Calculated properties

bare, unpassivated (110) RuAl, surface Ru atom (bonded to 6 Al and 4 Ru, and to 2 Cl of the adsorbate; 0.2 Å above the adsorbate-free surface's top heavy atom) beside reacted NbCl5 (split into Cl3Nb (on Al and Ru) and 2 × Cl (on Al and Ru)), coverage = 1.00/nm2 by r2SCAN+rVV10 (remark: other products may be lower) -> shortest bond length Ru-Al 2.62 Å, longest bond length Ru-Al 2.69 Å, shortest bond length Ru-Ru 2.92 Å, longest bond length Ru-Ru 3.11 Å, shortest bond length Ru-Cl (to the adsorbate) 2.49 Å, longest bond length Ru-Cl (to the adsorbate) 2.50 Å